Computed values

bare TiN(100), reaction Mo(PhEt)2 → C16H19Mo* + H* (by C-H scission, on the surface's metal atoms; Mo(PhEt)2 = bis(ethylbenzene)molybdenum) at a full inhibitor layer of pyridine (bound by pyridine → C5H4N* + ½ H2; 4.5 per nm²), 1.78 nm² cell, gas at 10 Pa by transition-state theory on optB88-vdW//r2SCAN+rVV10 (remark: not checked against measurements; its electronic state is in doubt; other bonds change too; the inhibitors move aside, over an unknown barrier; with estimated vibrations) -> Arrhenius activation energy E_a with the adsorbed state as initial state, T = 250 °C 2.49 eV, log10 of the forward rate constant from the adsorbed state (s⁻¹) at 250 °C -11.2, log k_b (base 10, backward reaction, s⁻¹) at 250 °C -4.0
amorphous Al2O3 with 7.2 OH/nm², reaction Mo(CO)6 → Mo(CO)5* + CO at a full inhibitor layer of trichloro(propyl)silane (bound by Si(nPr)Cl3 + H* → SiC3H7Cl2* + HCl; 2.7 per nm²), 10 Pa gas pressure, 1.11 nm² cell by transition-state theory on rev-vdW-DF2//r2SCAN+rVV10 (remark: not checked against measurements; a higher saddle may lie on the way; one patch of a glass that a learned potential made; the slab has a lower form; with estimated vibrations) -> Arrhenius activation energy E_a with the adsorbed state as initial state, T = 250 °C 3.57 eV, log10 of the forward rate constant from the adsorbed state (s⁻¹) at 250 °C -22.1, log k_b (base 10, backward reaction, s⁻¹) at 250 °C 9.6, log10 of the reaction probability at 250 °C -33.8
methylated amorphous SiO2 with 2.8 Si-CH3/nm² and 1.4 OH/nm² (model of SiOCH), reaction O-H* + Ru(chd)(CO)3 → O-Ru(CO)3(chd·H)* (Ru(chd)(CO)3 = tricarbonyl(1,3-cyclohexadiene)ruthenium), 10 Pa gas pressure, 1.45 nm² cell by transition-state theory on r2SCAN+rVV10 (remark: this method missed its lab check on sticking probabilities; one patch of a glass that a learned potential made; the slab may have a lower form) -> Arrhenius activation energy E_a with the adsorbed state as initial state, T = 250 °C 1.25 eV, log10 of the forward prefactor in s⁻¹ at 250 °C, with the adsorbed state as the initial state 11.8, log10 of the forward rate constant from the adsorbed state (s⁻¹) at 250 °C -0.3, log k_b (base 10, backward reaction, s⁻¹) at 250 °C 3.3, log10 of the forward rate per site in s⁻¹ at 250 °C, ignoring the reverse reaction -8.9
clean (110) surface of molybdenum, reaction C6H17N2Si* + H2O → SiMe2(NMe2)2 + OH* at a full inhibitor layer of bis(dimethylamino)dimethylsilane (bound by SiMe2(NMe2)2 → SiC6H17N2* + ½ H2; 2.0 per nm²), 10 Pa gas pressure, 1.54 nm² cell by transition-state theory on r2SCAN+rVV10 (remark: this method missed its lab check on layers' densities and losses; includes a rearrangement of the surface) -> Arrhenius activation energy E_a with the adsorbed state as initial state, T = 250 °C 0.56 eV, log10 of the forward prefactor in s⁻¹ at 250 °C, with the adsorbed state as the initial state 13.2, log10 of the forward rate constant from the adsorbed state (s⁻¹) at 250 °C 7.8